Formula, Space group, Functional, Remark, Formation energy [eV/atom]
CaLuTeSe, "R3m, #160", HSE06, doubtful: it includes the strain energy of another functional's geometry, -1.73
potassium beryllium arsenide K4BeAs2, "R-3m, #166", PBEsol, -, -0.39
Pb5SiC2, "R3m, #160", HSE06, -, 1.00
gallium bismuth oxide GaBiO4, "Cmmm, #65", r2SCAN, -, -1.38
Mg2Y3Hf, P4/mmm, optB86b-vdW, doubtful: it includes the strain energy of another functional's geometry, 0.00
ZrAuIn, P63mc, LDA, -, -0.53
Mo4W3Al intermetallic, "Pmmm, #47", HSE06, -, 0.00
Al6P2As3Sb, "P3m1, #156", r2SCAN, -, -0.56